First-principles data

LC-ωPBE-D3(BJ)/SMD//B3LYP-D4 predicts that the aqueous-phase H3O⁺-promoted hydrolysis of the Si–O linkage in a Si(NH2)(OH)2-OSiH3 cluster representing silicon oxynitride (3 further explicit waters, etchant at 1 mol/L, associative path) (remark: this method missed its lab check) has a Gibbs energy of the fourth transition state relative to the separated reactants (Si-O breaks, 25 °C) of 25.2 kJ/mol and a Gibbs energy of the product complex relative to the separated reactants (25 °C) of 12.8 kJ/mol. PBE0-D3(BJ)/SMD//B3LYP-D4 gives Zr–O bond cleavage in Zr(OH)3-OZr(OH)3 (a cluster model of ZrO2) by H3PO4 in aqueous solution (3 further explicit waters, etchant at 1 mol/L, a path on which the metal first binds the new group) (remark: this method missed its lab check; no saddle was found, so a constrained structure stands in for it; includes the metal's uptake of water; the metal may hold too few waters; forms with a further bridge, which can be much lower, were left out) a Gibbs energy of the fourth transition state relative to the separated reactants (Zr-O breaks, 25 °C) of -63.7 kJ/mol. PBE0-D3(BJ)/SMD//B3LYP-D4 gives the aqueous cleavage of the Si-N bond of SiF3-NHSiH3 (a cluster model of silicon nitride) by HF2⁻ with NH4⁺ (3 further explicit waters, etchant at 1 mol/L, its parts already together, associative path) (remark: this method missed its lab check; no saddle was found, so a constrained structure stands in for it) a Gibbs energy of the fourth transition state relative to the separated reactants (Si-N breaks, 25 °C) of -37.8 kJ/mol. r2SCAN-D4/SMD//B3LYP-D4 gives Ta-O cleavage by aqueous HO2⁻ (O-O bond preserved) in a TaO(OH)2-OTaO(OH)2 cluster representing Ta2O5 (3 further explicit waters, etchant at 1 mol/L, a path on which the metal first binds the new group) (remark: this method missed its lab check; no saddle was found, so a constrained structure stands in for it; in ωB97M-V/SMD it lies below a neighboring minimum, so is no barrier from that side; includes the metal's uptake of water; the metal may hold too few waters; forms with a further bridge, which can be much lower, were left out) a Gibbs energy of the fourth transition state relative to the separated reactants (Ta-O breaks, 25 °C) of -100.3 kJ/mol. ωB97M-V/SMD//B3LYP-D4 gives the aqueous cleavage of the Si-N bond of Si(NH2)3-NHSi(NH2)3 (a cluster model of silicon nitride) by HF (3 further explicit waters, etchant at 1 mol/L, associative path) (remark: this method missed its lab check) a Gibbs energy of the fourth transition state relative to the separated reactants (Si-N breaks, 25 °C) of -20.4 kJ/mol and a Gibbs energy of the product complex relative to the separated reactants (25 °C) of -78.5 kJ/mol. PBE0-D3(BJ)/SMD//B3LYP-D4 predicts that hydrolytic Si–N scission mediated by aqueous H3PO4 in a Si(NH2)2F-N(SiH3)2 cluster representing silicon nitride (3 further explicit waters, etchant at 1 mol/L, associative path) (remark: this method missed its lab check) has a Gibbs energy of the fourth transition state relative to the separated reactants (Si-O forms, 25 °C) of -26.5 kJ/mol, a Gibbs energy of the fourth intermediate relative to the separated reactants (adduct, 25 °C) of -43.9 kJ/mol, a Gibbs energy of the fifth intermediate relative to the separated reactants (adduct, 25 °C) of -50.7 kJ/mol, a Gibbs energy of the sixth transition state relative to the separated reactants (H transfer, 25 °C) of -26.7 kJ/mol, a Gibbs energy of the sixth intermediate relative to the separated reactants (adduct, 25 °C) of -44.6 kJ/mol and a Gibbs energy of the seventh transition state relative to the separated reactants (Si-N breaks, 25 °C) of -26.9 kJ/mol. LC-ωPBE-D3(BJ)/SMD//B3LYP-D4 predicts that the aqueous cleavage of the Si-N bond of Si(NH2)3-N(CH3)SiH3 (a cluster model of SiCN) by OH⁻ (3 further explicit waters, etchant at 1 mol/L, associative path) (remark: this method missed its lab check) has a Gibbs energy of the fourth transition state relative to the separated reactants (Si-N breaks and 2 H transfers, 25 °C) of 61.9 kJ/mol and a Gibbs energy of the product complex relative to the separated reactants (25 °C) of -21.3 kJ/mol. ωB97M-V/C-PCM//B3LYP-D4 predicts that the aqueous cleavage of the Si-N bond of Si(NH2)2F-NHSiH3 (a cluster model of silicon nitride) by acid hydrolysis with H3O⁺ (3 further explicit waters, etchant at 1 mol/L, associative path) (remark: this method missed its lab check) has a Gibbs energy of the fourth transition state relative to the separated reactants (Si-O forms, 25 °C) of -44.7 kJ/mol, a Gibbs energy of the fourth intermediate relative to the separated reactants (adduct, 25 °C) of -54.6 kJ/mol, a Gibbs energy of the fifth transition state relative to the separated reactants (3 H transfers, 25 °C) of -23.8 kJ/mol, a Gibbs energy of the fifth intermediate relative to the separated reactants (adduct, 25 °C) of -100.4 kJ/mol, a Gibbs energy of the sixth transition state relative to the separated reactants (Si-N breaks, 25 °C) of -74.2 kJ/mol and a Gibbs energy of the product complex relative to the separated reactants (25 °C) of -102.7 kJ/mol. LC-ωPBE-D3(BJ)/SMD//B3LYP-D4 gives the aqueous cleavage of the Si-Si bond of Si(OSiH3)3-SiH3 (a cluster model of silicon under its native oxide) by water (3 further explicit waters, in pure water, associative path) (remark: this method missed its lab check; in ωB97M-V/SMD it lies below a neighboring minimum, so is no barrier from that side) a Gibbs energy of the fourth transition state relative to the separated reactants (2 H transfers, 25 °C) of 88.7 kJ/mol. LC-ωPBE-D3(BJ)/SMD//B3LYP-D4 gives water-induced Si–O bond scission in aqueous SiF3-OSi(OH)2F (a molecular model of SiO2) (3 further explicit waters, in pure water, associative path) (remark: this method missed its lab check) a Gibbs energy of the fourth transition state relative to the separated reactants (Si-O breaks, 25 °C) of 23.1 kJ/mol and a Gibbs energy of the product complex relative to the separated reactants (25 °C) of 9.5 kJ/mol. ωB97M-V/SMD//B3LYP-D4 predicts that the aqueous cleavage of the Si-N bond of Si(NHSiH3)(NH2)2-NH2 (a cluster model of silicon nitride) by HF with H3O⁺ (3 further explicit waters, etchant at 1 mol/L, its parts already together, associative path) (remark: this method missed its lab check) has a Gibbs energy of the fourth transition state relative to the separated reactants (Si-F forms, 25 °C) of -74.1 kJ/mol, a Gibbs energy of the fourth intermediate relative to the separated reactants (adduct, 25 °C) of -161.4 kJ/mol, a Gibbs energy of the fifth transition state relative to the separated reactants (Si-N breaks, 25 °C) of -130.3 kJ/mol and a Gibbs energy of the product complex relative to the separated reactants (25 °C) of -158.7 kJ/mol. ωB97M-V/C-PCM//B3LYP-D4 gives the reaction of the silicon oxynitride model cluster Si(NHSiH3)2(OH)-OSiH3 with HF and H3O⁺ in water to break the Si–O bond (3 further explicit waters, etchant at 1 mol/L, its parts already together, associative path) (remark: this method missed its lab check; in ωB97M-V/SMD it lies below a neighboring minimum, so is no barrier from that side) a Gibbs energy of the fourth transition state relative to the separated reactants (2 H transfers, 25 °C) of -13.0 kJ/mol. ωB97M-V/C-PCM//B3LYP-D4 predicts that H2SO4-mediated Si–N bond cleavage in the Si(NH2)3-NHSiH3 cluster model of SiN_x in water (3 further explicit waters, etchant at 1 mol/L, its parts already together, associative path) (remark: this method missed its lab check) has a Gibbs energy of the fourth transition state relative to the separated reactants (Si-O forms, 25 °C) of -69.8 kJ/mol, a Gibbs energy of the fourth intermediate relative to the separated reactants (adduct, 25 °C) of -135.9 kJ/mol, a Gibbs energy of the fifth intermediate relative to the separated reactants (adduct, 25 °C) of -75.2 kJ/mol, a Gibbs energy of the sixth intermediate relative to the separated reactants (adduct, 25 °C) of -92.1 kJ/mol, a Gibbs energy of the seventh transition state relative to the separated reactants (Si-N breaks, 25 °C) of -81.5 kJ/mol and a Gibbs energy of the product complex relative to the separated reactants (25 °C) of -122.8 kJ/mol. PBE0-D3(BJ)/SMD//B3LYP-D4 gives Si-N bond breaking by acid hydrolysis (H3O⁺, aqueous) in the Si(CH3)(NH2)2-NHSiH3 cluster model of SiCN (3 further explicit waters, etchant at 1 mol/L, associative path) (remark: this method missed its lab check) a Gibbs energy of the fourth transition state relative to the separated reactants (Si-N breaks, 25 °C) of -35.9 kJ/mol and a Gibbs energy of the product complex relative to the separated reactants (25 °C) of -101.1 kJ/mol. PBE0-D3(BJ)/SMD//B3LYP-D4 predicts that the reaction of water with Ge(OH)3-OSi(OH)3 (SiGe oxide cluster model) that breaks the Ge–O bond in aqueous solution (3 further explicit waters, in pure water, associative path) (remark: this method missed its lab check; the vibrations don't confirm a saddle) has a Gibbs energy of the fourth transition state relative to the separated reactants (Ge-O breaks, 25 °C) of 39.2 kJ/mol. ωB97M-V/C-PCM//B3LYP-D4 predicts that Si-N bond breaking by F⁻ (aqueous, SiO_xN_y cluster model Si(OSiH3)2(NH2)-NHSiH3) (3 further explicit waters, etchant at 1 mol/L, associative path) (remark: this method missed its lab check; in ωB97M-V/SMD it lies below a neighboring minimum, so is no barrier from that side) has a Gibbs energy of the fourth transition state relative to the separated reactants (H transfer, 25 °C) of 49.8 kJ/mol and a Gibbs energy of the fifth transition state relative to the separated reactants (H transfer, 25 °C) of 64.2 kJ/mol. ωB97M-V/C-PCM//B3LYP-D4 gives the aqueous cleavage of the Si-O bond of SiF3-OSi(OSiH3)3 (a cluster model of SiO2) by F⁻ (3 further explicit waters, etchant at 1 mol/L, associative path) (remark: this method missed its lab check) a Gibbs energy of the fourth transition state relative to the separated reactants (Si-O breaks, 25 °C) of -12.5 kJ/mol and a Gibbs energy of the product complex relative to the separated reactants (25 °C) of -36.6 kJ/mol. PBE0-D3(BJ)/SMD//B3LYP-D4 gives aqueous Ge-Si scission with F⁻ as the etching species (GeHF2-SiH3 cluster for SiGe) (3 further explicit waters, etchant at 1 mol/L, associative path) (remark: this method missed its lab check) a Gibbs energy of the fourth transition state relative to the separated reactants (2 H transfers, 25 °C) of 128.3 kJ/mol and a Gibbs energy of the product complex relative to the separated reactants (25 °C) of -9.4 kJ/mol. r2SCAN-D4/SMD//B3LYP-D4 predicts that the aqueous cleavage of the Si-N bond of Si(NH2)2F-NHSiH3 (a cluster model of silicon nitride) by acetic acid (3 further explicit waters, etchant at 1 mol/L, associative path) (remark: this method missed its lab check) has a Gibbs energy of the fourth transition state relative to the separated reactants (Si-O forms, 25 °C) of -20.1 kJ/mol, a Gibbs energy of the fourth intermediate relative to the separated reactants (adduct, 25 °C) of -49.4 kJ/mol, a Gibbs energy of the fifth intermediate relative to the separated reactants (adduct, 25 °C) of -18.9 kJ/mol, a Gibbs energy of the sixth transition state relative to the separated reactants (H transfer, 25 °C) of -18.1 kJ/mol, a Gibbs energy of the sixth intermediate relative to the separated reactants (adduct, 25 °C) of -17.6 kJ/mol and a Gibbs energy of the seventh transition state relative to the separated reactants (Si-N breaks, 25 °C) of -1.8 kJ/mol. PBE0-D3(BJ)/SMD//B3LYP-D4 gives HF2⁻ attack on a SiH2(OH)-SnH3 cluster representing SiGeSn with Si–Sn bond rupture in aqueous medium (3 further explicit waters, etchant at 1 mol/L, direct path with no adduct) (remark: this method missed its lab check) a Gibbs energy of the fourth transition state relative to the separated reactants (2 H transfers, 25 °C) of 14.6 kJ/mol and a Gibbs energy of the product complex relative to the separated reactants (25 °C) of -66.0 kJ/mol. ωB97M-V/SMD//B3LYP-D4 predicts that the reaction of the silicon oxynitride model cluster SiF3-OSi(NH2)3 with HF and H3O⁺ in water to break the Si–O bond (3 further explicit waters, etchant at 1 mol/L, its parts already together, associative path) (remark: this method missed its lab check) has a Gibbs energy of the fourth transition state relative to the separated reactants (Si-O breaks and H transfer, 25 °C) of -32.8 kJ/mol and a Gibbs energy of the product complex relative to the separated reactants (25 °C) of -56.9 kJ/mol. ωB97M-V/SMD//B3LYP-D4 gives the aqueous reaction SiF3-OB(OH)3⁻ + HF (Si–O cleavage, cluster model of borosilicate glass) (3 further explicit waters, etchant at 1 mol/L, associative path) (remark: this method missed its lab check; in ωB97M-V/SMD it lies below a neighboring minimum, so is no barrier from that side) a Gibbs energy of the fourth transition state relative to the separated reactants (H transfer, 25 °C) of -22.1 kJ/mol. ωB97M-V/SMD//B3LYP-D4 gives OH⁻ attack on a Si(OH)3-NHCH3 cluster representing SiCN with Si–N bond rupture in aqueous medium (3 further explicit waters, etchant at 1 mol/L, associative path) (remark: this method missed its lab check) a Gibbs energy of the fourth transition state relative to the separated reactants (Si-N breaks, 25 °C) of -13.5 kJ/mol and a Gibbs energy of the product complex relative to the separated reactants (25 °C) of -56.9 kJ/mol. PBE0-D3(BJ)/SMD//B3LYP-D4 gives the rupture of the Si–N linkage upon H2F3⁻ attack on Si(NH2)2(OH)–NHSiH3 (a molecular model of silicon nitride) in aqueous media (3 further explicit waters, etchant at 1 mol/L, associative path) (remark: this method missed its lab check; in ωB97M-V/SMD it lies below a neighboring minimum, so is no barrier from that side) a Gibbs energy of the fourth transition state relative to the separated reactants (H transfer, 25 °C) of -36.3 kJ/mol. PBE0-D3(BJ)/SMD//B3LYP-D4 predicts that the aqueous cleavage of the Si-Si bond of SiF-Si under the dimer of a nine-atom cage cut from Si(100) and capped with H (a cluster model of silicon) by HF2⁻ (3 further explicit waters, etchant at 1 mol/L, associative path) (remark: this method missed its lab check; in ωB97M-V/SMD it lies below a neighboring minimum, so is no barrier from that side) has a Gibbs energy of the fourth transition state relative to the separated reactants (2 H transfers, 25 °C) of 60.1 kJ/mol. ωB97M-V/SMD//B3LYP-D4 gives hydrolytic Si–N scission mediated by aqueous H2SO4 in a Si(NHSiH3)3-NH2 cluster representing silicon nitride (3 further explicit waters, etchant at 1 mol/L, its parts already together, associative path) (remark: this method missed its lab check) a Gibbs energy of the fourth transition state relative to the separated reactants (Si-N breaks, 25 °C) of -9.3 kJ/mol and a Gibbs energy of the product complex relative to the separated reactants (25 °C) of -79.2 kJ/mol. r2SCAN-D4/SMD//B3LYP-D4 predicts that the reaction of NH2OH, via its O atom, with the SnO2 cluster model Sn(OH)3-OSn(OH)3 that breaks the Sn–O bond in aqueous solution (3 further explicit waters, etchant at 1 mol/L, a path on which the metal first binds the new group) (remark: this method missed its lab check; no saddle was found, so a constrained structure stands in for it; includes the metal's uptake of water; the metal may hold too few waters; forms with a further bridge, which can be much lower, were left out) has a Gibbs energy of the fourth transition state relative to the separated reactants (Sn-O breaks, 25 °C) of -60.2 kJ/mol. ωB97M-V/C-PCM//B3LYP-D4 gives the aqueous cleavage of the Si-N bond of Si(NH2)3-NHSi(NH2)3 (a cluster model of silicon nitride) by HF2⁻ (3 further explicit waters, etchant at 1 mol/L, associative path) (remark: this method missed its lab check) a Gibbs energy of the fourth transition state relative to the separated reactants (Si-N breaks, 25 °C) of 29.8 kJ/mol and a Gibbs energy of the product complex relative to the separated reactants (25 °C) of -38.9 kJ/mol. ωB97M-V/C-PCM//B3LYP-D4 predicts that Si–O bond cleavage in SiF3-OGe(OH)3, a cluster model of oxidized SiGe, via acidic hydrolysis with H3O⁺ in aqueous solution (3 further explicit waters, etchant at 1 mol/L, associative path) (remark: this method missed its lab check; probably too high, as the hydronium must stay beside the bond) has a Gibbs energy of the fourth transition state relative to the separated reactants (Si-O breaks, 25 °C) of 80.0 kJ/mol and a Gibbs energy of the product complex relative to the separated reactants (25 °C) of 70.8 kJ/mol. PBE0-D3(BJ)/SMD//B3LYP-D4 predicts that Si-O bond breaking by acid hydrolysis (H3O⁺, aqueous) in the Si(OH)F2-OSiH3 cluster model of SiO2 (3 further explicit waters, etchant at 1 mol/L, associative path) (remark: this method missed its lab check; probably too high, as the hydronium must stay beside the bond) has a Gibbs energy of the fourth transition state relative to the separated reactants (Si-O breaks and H transfer, 25 °C) of 71.0 kJ/mol and a Gibbs energy of the product complex relative to the separated reactants (25 °C) of 46.4 kJ/mol. r2SCAN-D4/SMD//B3LYP-D4 gives the aqueous cleavage of the Si-O bond of SiF2-O in the ring SiF2O(SiH2O)3 (a cluster model of SiO2) by F⁻ (3 further explicit waters, etchant at 1 mol/L, associative path) (remark: this method missed its lab check) a Gibbs energy of the fourth transition state relative to the separated reactants (Si-O breaks, 25 °C) of 15.2 kJ/mol and a Gibbs energy of the product complex relative to the separated reactants (25 °C) of -13.0 kJ/mol. LC-ωPBE-D3(BJ)/SMD//B3LYP-D4 gives aqueous Si-N scission of Si(NH2)2(OH)-NHSiH3 (SiN cluster model) by 2 HF (3 further explicit waters, etchant at 1 mol/L, its parts already together, associative path) (remark: this method missed its lab check; in ωB97M-V/SMD it lies below a neighboring minimum, so is no barrier from that side) a Gibbs energy of the fourth transition state relative to the separated reactants (H transfer, 25 °C) of -70.0 kJ/mol.